Calculated properties

According to harmonic transition-state theory on RPBE//rev-vdW-DF2, H2* dissociation to 2 H* on Mo(321) pre-covered with 13.5 H atoms/nm² (cell cross-section 1.11 nm^2) has a log10 of the forward rate coefficient in s⁻¹ at 200 °C of 12.7, a log10 of the forward rate coefficient in s⁻¹ at 300 °C of 12.7, a log10 of the forward rate coefficient in s⁻¹ at 400 °C of 12.8, a base-10 logarithm of the per-site reverse rate constant in s⁻¹ at 300 °C and unit coverages of 7.9 and a log10 of the reactive sticking coefficient at 300 °C, neglecting site blocking by the layer of -2.9.
At the harmonic transition-state theory on RPBE//rev-vdW-DF2 level, the H-elimination step cyclo[C(C)CHCHC(CC)CHCH]* → cyclo[C(C)CCHC(CC)CHCH]* + H* on an Ru(0001) slab shows a log10 of the forward rate coefficient in s⁻¹ at 200 °C of 3.5, a log10 of the forward rate coefficient in s⁻¹ at 300 °C of 5.3, a log10 of the forward rate coefficient in s⁻¹ at 400 °C of 6.6 and a base-10 logarithm of the per-site reverse rate constant in s⁻¹ at 300 °C and unit coverages of 8.0.